{"compound": "RhAg8", "space_group": "I4/mmm, No. 139", "method": "HSE", "density of states within about 0.4 eV of the Fermi level [states/eV per atom]": 0.299}
{"compound": "CaPd6As4", "space_group": "P-6m2", "system": "P substituting for As (9-fold site), 1 in 12", "method": "GGA-PBEsol", "density of states within about 0.4 eV of the Fermi level [states/eV per atom]": 0.529}
{"compound": "Zr3Rh2PdAl3", "space_group": "P31m", "system": "Mn substituting for Rh, 1 in 6", "method": "HSE", "density of states within about 0.4 eV of the Fermi level [states/eV per atom]": 0.385}
{"compound": "BaAu4Bi", "space_group": "F-43m, No. 216", "system": "strontium substituting for barium, x_Sr = 12.5%", "method": "HISS", "density of states within about 0.4 eV of the Fermi level [states/eV per atom]": 0.229}
{"compound": "Y4CS3", "space_group": "I4/mmm, No. 139", "system": "iodine substituting for sulfur (site 1 of 2), 1-in-12 replacement", "method": "r²SCAN-L", "density of states within about 0.4 eV of the Fermi level [states/eV per atom]": 0.332}
{"compound": "C11b MoGe2", "system": "lutetium substituting for molybdenum, 1-in-9 replacement", "method": "HSE", "density of states within about 0.4 eV of the Fermi level [states/eV per atom]": 0.211}
{"compound": "Ti2CoNi3Al10", "space_group": "Amm2", "method": "rMS-RPBEl", "density of states within about 0.4 eV of the Fermi level [states/eV per atom]": 0.356}
{"compound": "La2Au4AgGa3", "space_group": "C222, No. 21", "system": "cobalt substituting for gold (site 2 of 3), 1-in-12 replacement", "method": "r²SCAN", "density of states within about 0.4 eV of the Fermi level [states/eV per atom]": 0.538, "spin polarisation near the Fermi level [%]": 1.37, "net spin moment of the cell [μB]": 1.291, "largest spin moment on one atom [μB]": 1.639}